Simulation summary

Task: estimate the DFT (PBEsol) result for tetragonal AgY<sub>3</sub>As<sub>2</sub>Te<sub>2</sub> (space group P-4m2, tetragonal) (remark: doubtful: it relaxed to a cell whose proportions differ from the given one's by over 8%).
Answer: mean electron effective mass 0.67 electron masses

Task: estimate the DFT (PBEsol) result for rhombohedral Sr<sub>2</sub>OsBiO<sub>6</sub> (space group R-3, rhombohedral).
Answer: density of states within about 0.2 eV of the Fermi level 0.140 states/eV per atom, spin polarisation near the Fermi level 33.72 % and largest spin moment on one atom 1.956 μB